First-principles data

Q: What does DFT (PBEsol) give for tetragonal zirconia (+3% biaxial strain parallel to (001))?
A: The computed minimum direct band gap is 3.500 eV.
Experiment gives ZrO2 (tetragonal, P42/nmc) a smallest direct gap of 5.87 eV (film, nanostructure, 5 nm layers in Al2O3 nanolaminate, Al2O3 absorption subtracted, optical transmission and reflection).

Task: estimate the DFT (PBEsol) result for rhombohedral Sc₂InGa₂N₅ [No. 166].
Answer: electron effective mass m* 0.43 m₀

Q: What does DFT-LDA give for rock-salt PbSe [Fm-3m] (-1% biaxial strain in the (111) plane)?
A: The strain energy Es is 1.438 meV atom⁻¹ and the mean in-plane stress (negative in compression) is -0.795 GPa.

Task: estimate the DFT-LDA result for orthorhombic titanium monosilicide (TiSi) [No. 65].
Answer: electronic density of states near the Fermi level (within about 0.2 eV) 0.598 states/eV per atom

Q: What does LDA+U give for MnSnTa2O8 [C2/m] (spins alternating (110) planes)?
A: The magnetization M is 0.00 μB/atom.

Task: estimate the MACE-MPA-0 (machine-learned potential) result for BiScO3 [P4mm].
Answer: formation energy per atom -2.44 eV/atom

Task: estimate the PBE+D3(BJ) result for TiSSe [P3m1].
Answer: mass density 4.553 g/cm³, mean nearest-neighbor separation 2.449 Å, unit-cell parameter a 3.415 Å, unit-cell parameter c 5.737 Å and ⟨d⟩ from the Ti site to its 6 NNs 2.476 Å

Q: What does DFT (PBEsol) give for monoclinic TiV₂NbO₈ [No. 6] (-1.5% axial strain in the [001] direction)?
A: The electronic density of states near the Fermi level (within about 0.4 eV) is 0.326 states/eV per atom, the spin polarisation near the Fermi level is 46.65 %, the maximum local spin moment is 0.918 μB, the strain energy Es is 0.570 meV atom⁻¹ and the uniaxial stress (tension positive) is -0.603 GPa.

Q: What does DFT (PBEsol) give for monoclinic Hf₂Zr₂NbN₅ [No. 8]?
A: The formation energy per atom is -1.84 eV/atom.

Q: What does WC give for tetragonal BaNiS₂ [No. 129] (+2% axial strain in the [001] direction)?
A: The computed bandgap is 0.00 eV.

Q: What does MACE-MPA-0 (machine-learned potential) give for tetragonal RbScCuN₂ [No. 115]?
A: The average volume per atom is 19.3 A^3/atom.

Q: What does DFT (PBEsol) give for awaruite (FeNi₃)?
A: The elastic modulus C12 is 178.7 GPa, the elastic modulus C44 is 149.1 GPa, the maximum local spin moment is 2.833 μB, the Hill-averaged Poisson ratio is 0.292, the longitudinal wave velocity of the polycrystalline aggregate is 6.362 km s⁻¹ and the transverse acoustic velocity vT in polycrystalline form is 3.451 km s⁻¹.
In experiments on it, the C12 is 148 GPa (298 K), the C44 is 124 GPa (298 K) and the ordered moment is 2.97 μB (Cu3Au type (L1_2), for Fe, 298 K, neutron diffraction and magnetization).